Simulation summary

| compound | symmetry | case | functional | result |
|---|---|---|---|---|
| C4Cl3CoO4Si | R3 | -1.5% uniaxial strain along [11-20] | HSE06+D3 | theoretical smallest direct gap 5.432 eV; energy relative to the unstrained cell 0.119 meV/atom; uniaxial stress, positive in tension -0.057 GPa |
| Hf3Si5C8 | P3m1 | - | hybrid DFT (HSE06) | theoretical smallest direct gap 1.957 eV |
| InGa3Al2N6 | R3 | -3% biaxial strain in the (11-20) plane | PBEsol+D3 | theoretical smallest direct gap 2.203 eV |
| tetrabromostannane | C2/c | at 8 GPa | HSE06+D3 | theoretical smallest direct gap 3.175 eV; hole mass (harmonic mean over directions) 0.589 m_e |